Within rSCAN, Ag2 Mg1 Sc1 (space group Fm-3m) is found to have a ΔEf of -0.28 eV per atom.
InGa4Sb5 (space group I-4m2) was studied in r2SCAN+SOC, where its ΔEf equals -0.22 eV per atom.
Au1 C2 Ti4 Zn1 (space group P-6m2) was studied in PBEsol, where its ΔEf equals -0.65 eV per atom.
Within HSE06, Cd1 P1 Sb1 (space group C2) (remark: doubtful: it includes the strain energy of another functional's geometry) is found to have a ΔEf of -0.07 eV per atom.
Li2BaBiP (space group I4mm) was studied in revTPSS (remark: doubtful: it includes the strain energy of another functional's geometry), where its ΔEf equals -0.76 eV per atom.
Ca2 Pd3 Sn2 (space group R3m) was studied in PET-OMAD-S (machine-learned potential), where its ΔEf equals -0.73 eV per atom.
Within MS2, Al1 Ba1 Ga2 Hg1 (space group I-4m2) (remark: doubtful: it includes the strain energy of another functional's geometry) is found to have a ΔEf of -0.43 eV per atom.
I6 K2 Lu1 Tl1 (space group R3) was studied in PBEsol, where its ΔEf equals -1.41 eV per atom.